According to r²SCAN+rVV10, a top Sn atom (originally bonded to 5 O and 1 F) carrying 1 N2H4 on fluorinated rutile SnO2(110) slab with 9.3 surface F per nm² (periodic surface cell, 1.29 nm² in area) (remark: a state may be metastable; sensitive to the slab's thickness) has a Bader charge of the Sn atom of 2.51 e, a total Bader charge of the ligands of 0.31 e, an outward displacement of the Sn atom of -0.07 Å, a length of the Sn atom's shortest bond to the surface of 2.05 Å and a number of the Sn atom's remaining bonds to the surface of 5.